DFT results

r2SCAN with the gap of HSE06, with independent particles gives orthorhombic Ag1 Ca1 La1 Se3 [Pnma] an optical constant k of the film at 248 nm of 1.67 and a film n at 248 nm of 2.75.
r2SCAN, with independent particles gives tetragonal Au1 Hf1 Ta1 [P4/nmm] an optical constant k of the film at 248 nm of 2.50 and a film n at 248 nm of 2.48.
r2SCAN with the gap of HSE06, with independent particles predicts that LiZnTiVN4 [Pc] has an optical constant k of the film at 248 nm of 1.36 and a film n at 248 nm of 2.70.
r2SCAN+U with the gap of HSE06, with independent particles predicts that rhombohedral Co3 Cu4 O8 Rh1 [R-3m] has an optical constant k of the film at 248 nm of 1.34 and a film n at 248 nm of 3.11.